Calculated properties

LaScC (space group Pmmn)
functional: r2SCAN+rVV10
interband ε2 (0.5 eV): 29
interband ε2 (0.75 eV): 21
interband ε2 (1 eV): 9.9
interband ε2 (1.25 eV): 14
interband ε2 (1.5 eV): 13
interband ε2 (2 eV): 12

tetragonal YSc2MgO (space group P4/mmm, no. 123)
functional: r2SCAN
interband ε2 (3 eV): 9.9
interband ε2 (5 eV): 5.9